First-principles data

## NaScBi2O6 (No. 146), -1.5% biaxial strain in the (0001) plane
r2SCAN results
(0001) out-of-plane strain: 1.678 %